Crystal & Symmetry & Theory & Computed smallest direct gap [eV] & mh* (harmonic average over directions) [m₀] & Isotropic shear modulus μ (Hill approximation) [GPa] & Hill Young's modulus EH [GPa] & Elastic constant C11 [GPa] & Elastic constant C12 [GPa] \\
\hline
RaNaSF & P4/nmm & HISS & 4.508 & 1.161 & 21.77 & 55.59 & 82.91 & 16.72 \\